DFT-PBE run on TaVO₄ [I4₁md] finished: calculated electronic band gap = 0.0 eV
DFT-PBEsol run on CsSnI₂Br perovskite [P4/mmm] finished: lowest zone-center optical phonon frequency (negative if imaginary) = -62.96 cm^-1
PW91 run on KScNb₂O₆ [Amm2], on the lattice of KScTi2O6 finished: density of states within about 0.2 eV of the Fermi energy = 0.309 states/eV per atom
AM05 run on SrHfO₃ [P6₃/mmc], on the lattice of SrTiO3 finished: calculated electronic band gap = 3.3 eV [experiment: unstrained SrHfO3 (cubic perovskite, Pm-3m): band gap = 6.1 eV]
DFT-PBE run on Rb₂ZrF₆ [P3̄m1] (remark: without LO-TO splitting) finished: top zone-centre optical mode = 554 cm^-1
PBE+D3(BJ) run on alpha-BeBr₂ (remark: doubtful: the result may have an error that comes from the set-up or the analysis) finished: conduction-band effective mass = 0.42 mₑ
SevenNet-l3i5 (machine-learned potential) run on Ge7C [P-43m] finished: average volume per atom = 21 Å3/atom
HSE06@PBE run on 8H-ZnS [P6₃mc], -1.2% biaxial strain in the (0001) plane finished: calculated electronic band gap = 3.4 eV [experiment: unstrained ZnS (8H, P63mc): band gap = 3.83 eV]